Simulation summary

Crystal; Space group; Theory; Result
orthorhombic B1 Mg1 O4 V1; Cmcm; r2SCAN + spin-orbit coupling; "MCA constant 0.066 MJ/m³; MAE 0.026 meV per magnetic atom"
YMnIrGe2; I-4m2; r2SCAN + spin-orbit coupling; "μ_orb of Y (spins ∥ b) 0.005 μ_B; μ_orb of Mn (spins ∥ b) 0.048 μ_B; yttrium orbital moment m_orb for the [1 0 −0.08] spin direction 0.002 μ_B; manganese orbital moment m_orb for the [1 0 −0.08] spin direction 0.057 μ_B"